First-principles data

InGa5AlSb7 (#8) by GGA-PBEsol -> calculated highest occupied to lowest unoccupied eigenvalue gap 0.000 eV
LaPdGa5 (P4/mmm), Ce substituting for La, 1 in 4 by SOGGA -> electronic density of states near the Fermi level (within about 0.4 eV) 0.543 states/eV per atom
Ta2Nb5 (R-3m) by GGA-PBEsol -> electronic density of states near the Fermi level (within about 0.2 eV) 1.401 states/eV per atom, G_VRH 42.19 GPa, Young's modulus (Voigt–Reuss–Hill average) 117.8 GPa, elastic stiffness coefficient c11 241.6 GPa, elastic stiffness coefficient c12 159.9 GPa, elastic stiffness coefficient c13 165.3 GPa
uranium difluoride dioxide (UO2F2) (#166), nanosheet, 4-layer stack by r²SCAN -> electron affinity χ 6.40 eV
potassium bisulfide (KHS) (#26) by GGA-PBEsol -> calculated lowest direct bandgap 3.038 eV
Pt2NiCu5 (#160) by EAM (force field) -> G_VRH 44.29 GPa, Young's modulus (Voigt–Reuss–Hill average) 120.8 GPa, elastic stiffness coefficient c11 228.1 GPa, elastic stiffness coefficient c12 122.6 GPa, elastic stiffness coefficient c13 96.94 GPa, elastic stiffness coefficient c33 239.9 GPa
strontium hexafluorogermanate (SrGeF6) (#166) by PET-MAD-S 1.6 (machine-learned potential) -> G_VRH 25.94 GPa, Young's modulus (Voigt–Reuss–Hill average) 68.84 GPa, elastic stiffness coefficient c11 94.32 GPa, elastic stiffness coefficient c12 59.71 GPa, elastic stiffness coefficient c13 36.32 GPa, elastic stiffness coefficient c33 146.1 GPa
HfZrNbN2 (#160) by r²SCAN -> enthalpy of formation -1.48 eV atom⁻¹
CaIrB (110) (#12), slab thickness = 10.9 Å by GGA-PBEsol -> electronic density of states near the Fermi level (within about 0.2 eV) 0.322 states/eV per atom
Ta3MoSi2 (#42), neutral silicon-on-molybdenum antisite (Si(Mo)), relative to the pure elements, supercell of 36 atoms by BEEF-vdW (remark: doubtful: it includes the strain energy of another functional's geometry) -> defect formation enthalpy ΔHf 1.68 eV
β-manganese(II) tetraborate by EV93 -> calculated largest energy gap near the Fermi level 2.822 eV, calculated highest occupied to lowest unoccupied eigenvalue gap 2.822 eV
ceria (cerium(IV) oxide), (111) surface plane, slab thickness = 9.3 Å by PBEsol+D3(BJ)+U (remark: doubtful: it includes the strain energy of another functional's geometry) -> γ_surf 1.25 J/m^2; vs measured: CeO2 (Fm-3m): mean surface energy 1.16 J/m² (surface enthalpy, anhydrous surface, averaged over facets, calorimetry on nanoparticles)
VAu8 (110) (#139), slab thickness = 18.5 Å by r²SCAN (remark: not the ground state) -> vacuum work function 4.89 eV
In3Al2P3Sb2 (010) (#8), slab thickness = 4.2 Å by HSE -> electron affinity χ 3.40 eV
Y6AsSe5 (C2/m) by WC (remark: doubtful: it includes the strain energy of another functional's geometry) -> enthalpy of formation -1.91 eV atom⁻¹
Hf2SnGeO8 (#47), nitrogen-on-oxygen substitution (N(O)) (next to 1 Hf and 2 Sn), 1 out of 24 by GW (G₀W₀@r2SCAN) -> calculated largest energy gap near the Fermi level 2.741 eV, calculated highest occupied to lowest unoccupied eigenvalue gap 2.741 eV
Y2IrNi (P21/m) by HSE (remark: doubtful: it includes the strain energy of another functional's geometry) -> enthalpy of formation -0.70 eV atom⁻¹
HfTi4NbN6 (#99), lead-on-hafnium substitution (Pb(Hf)), 1 out of 4 by r²SCAN -> electronic density of states near the Fermi level (within about 0.4 eV) 0.352 states/eV per atom
MnZn2WO6 (#146) by r2SCAN+rVV10 (remark: not the ground state) -> maximum site-projected spin moment 4.290 μB
SrPdGe3 (#107), neutral xenon interstitial (Xe(i)), relative to the pure elements, supercell of 25 atoms by HSE (remark: doubtful: it includes the strain energy of another functional's geometry) -> defect formation enthalpy ΔHf 7.57 eV
HfV2WN2 (P4mm) by PBEsol+DMFT -> calculated band gap 0.00 eV
Au4Ag3Al (#123), neutral aluminum-on-gold antisite (Al(Au)) (12-fold site), 32-atom supercell by r²SCAN -> electronic density of states near the Fermi level (within about 0.4 eV) 0.258 states/eV per atom
Ga4TeSe2S (#6) by HSE06+D3(BJ) -> calculated band gap 1.63 eV
Al2SnO5 (#63) by HSE -> calculated largest energy gap near the Fermi level 5.190 eV, calculated highest occupied to lowest unoccupied eigenvalue gap 5.190 eV